## hexagonal O1 Si3 Ti5 (P6_3/mcm, No. 193), neutral Si-site vacancy, 36-atom simulation cell, with respect to the elemental phases
OFR2 results
remark: doubtful: it includes the strain energy of another functional's geometry
formation energy E_f: 3.38 eV

## orthorhombic ordered Sc0.75Al0.25N (Pmmn, No. 59)
HSE06 results
E_f: -1.85 eV per atom